Simulation summary

Ti₂Pd₂Au₂InAl (space group P4̄m2, tetragonal) | r2SCAN meta-GGA | absorption of a small sphere in water (400 to 700 nm) 13 μm²/μm³ | absorption of a small sphere in water (700 to 1350 nm) 6.9 μm²/μm³
BaPdP₂ (space group Cmcm, orthorhombic) | r2SCAN meta-GGA | absorption of a small sphere in water (400 to 700 nm) 25 μm²/μm³ | absorption of a small sphere in water (700 to 1350 nm) 6.9 μm²/μm³
ZrCoAl (space group P6̄2m, hexagonal) | r2SCAN meta-GGA | absorption of a small sphere in water (400 to 700 nm) 11 μm²/μm³ | absorption of a small sphere in water (700 to 1350 nm) 3.1 μm²/μm³
KCu₄S₃ (space group P4/mmm, tetragonal) | r2SCAN meta-GGA | absorption of a small sphere in water (400 to 700 nm) 5.7 μm²/μm³ | absorption of a small sphere in water (700 to 1350 nm) 8.4 μm²/μm³
Sc₄SiSeS₂ (space group P2/m, monoclinic) | r2SCAN meta-GGA | absorption of a small sphere in water (400 to 700 nm) 21 μm²/μm³ | absorption of a small sphere in water (700 to 1350 nm) 14 μm²/μm³
TaPd₅ (space group Cmmm, orthorhombic) | r2SCAN meta-GGA | absorption of a small sphere in water (400 to 700 nm) 8.8 μm²/μm³ | absorption of a small sphere in water (700 to 1350 nm) 3.1 μm²/μm³
ZnAlF₆ (space group R3̄, rhombohedral) | r2SCAN meta-GGA | absorption of a small sphere in water (400 to 700 nm) 7.2 μm²/μm³ | absorption of a small sphere in water (700 to 1350 nm) 27 μm²/μm³
Dy₂Ti₃Si₄ (space group P4₁2₁2, tetragonal) | r2SCAN meta-GGA | absorption of a small sphere in water (400 to 700 nm) 15 μm²/μm³ | absorption of a small sphere in water (700 to 1350 nm) 6.2 μm²/μm³
NiAu₆Zn (space group P4/mmm, tetragonal) | r2SCAN meta-GGA | absorption of a small sphere in water (400 to 700 nm) 24 μm²/μm³ | absorption of a small sphere in water (700 to 1350 nm) 3.5 μm²/μm³
Zn₃GaAl₁₂ (space group P4/mmm, tetragonal) | r2SCAN meta-GGA | absorption of a small sphere in water (400 to 700 nm) 3.1 μm²/μm³ | absorption of a small sphere in water (700 to 1350 nm) 1.1 μm²/μm³
Y4RhPt3 (space group Pmm2) | r2SCAN meta-GGA | absorption of a small sphere in water (400 to 700 nm) 15 μm²/μm³ | absorption of a small sphere in water (700 to 1350 nm) 6.5 μm²/μm³
Ca8Pd2Bi (space group C2/m) | r2SCAN meta-GGA | absorption of a small sphere in water (400 to 700 nm) 34 μm²/μm³ | absorption of a small sphere in water (700 to 1350 nm) 7.3 μm²/μm³
Pd₃PtAl₃Si (space group R3, rhombohedral) | r2SCAN meta-GGA | absorption of a small sphere in water (400 to 700 nm) 13 μm²/μm³ | absorption of a small sphere in water (700 to 1350 nm) 4.6 μm²/μm³
SrMn₇O₁₂ (space group Im3̄, cubic) | r2SCAN+U | absorption of a small sphere in water (400 to 700 nm) 12 μm²/μm³ | absorption of a small sphere in water (700 to 1350 nm) 18 μm²/μm³
VIrGe (space group P6̄m2, hexagonal) | r2SCAN meta-GGA | absorption of a small sphere in water (400 to 700 nm) 10 μm²/μm³ | absorption of a small sphere in water (700 to 1350 nm) 4.3 μm²/μm³
ScCu₅Zn₂ (space group P4/mmm, tetragonal) | r2SCAN meta-GGA | absorption of a small sphere in water (400 to 700 nm) 21 μm²/μm³ | absorption of a small sphere in water (700 to 1350 nm) 4.4 μm²/μm³
ScTl (space group P4/mmm, tetragonal) | r2SCAN meta-GGA | absorption of a small sphere in water (400 to 700 nm) 15 μm²/μm³ | absorption of a small sphere in water (700 to 1350 nm) 6.6 μm²/μm³
BaCa₂YPt (space group P4/mmm, tetragonal) | r2SCAN meta-GGA | absorption of a small sphere in water (400 to 700 nm) 31 μm²/μm³ | absorption of a small sphere in water (700 to 1350 nm) 8.0 μm²/μm³
Pd3Zn (space group Pmmn) | r2SCAN meta-GGA | absorption of a small sphere in water (400 to 700 nm) 18 μm²/μm³ | absorption of a small sphere in water (700 to 1350 nm) 4.5 μm²/μm³
Sc₂ZrZn₂ (space group P4/mbm, tetragonal) | r2SCAN meta-GGA | absorption of a small sphere in water (400 to 700 nm) 23 μm²/μm³ | absorption of a small sphere in water (700 to 1350 nm) 5.4 μm²/μm³
ZrCoPdIn (space group F-43m) | r2SCAN meta-GGA | absorption of a small sphere in water (400 to 700 nm) 14 μm²/μm³ | absorption of a small sphere in water (700 to 1350 nm) 5.9 μm²/μm³
AgNi₂Te₃ (space group P3̄m1, trigonal) | r2SCAN meta-GGA | absorption of a small sphere in water (400 to 700 nm) 19 μm²/μm³ | absorption of a small sphere in water (700 to 1350 nm) 3.8 μm²/μm³
LaAl₃Si₂ (space group P6/mmm, hexagonal) | r2SCAN meta-GGA | absorption of a small sphere in water (400 to 700 nm) 9.7 μm²/μm³ | absorption of a small sphere in water (700 to 1350 nm) 3.4 μm²/μm³
LaHfIn₆ (space group P4/mmm, tetragonal) | r2SCAN meta-GGA | absorption of a small sphere in water (400 to 700 nm) 14 μm²/μm³ | absorption of a small sphere in water (700 to 1350 nm) 4.2 μm²/μm³